{"formula": "C8H5F", "sg": "P21", "xc": "r2SCAN+rVV10", "bulk modulus [GPa]": 10}
{"formula": "Sr2Pd2In", "sg": "C2/c", "xc": "DFT (r2SCAN)", "permittivity at 633 nm (ε1)": -7.1, "permittivity at 633 nm (ε2)": 13}
{"formula": "Al6 La2 Ni1 Si4", "sg": "R3̄m, no. 166", "xc": "DFT (r2SCAN)", "colour CIELAB (L*)": 74, "colour CIELAB (a*)": 2, "colour CIELAB (b*)": -1, "colour CIELAB (C*)": 3}
{"formula": "Co5Zn2AlB2", "sg": "P4/mbm", "xc": "DFT (r2SCAN)", "permittivity at 633 nm (ε1)": -1.4, "permittivity at 633 nm (ε2)": 17}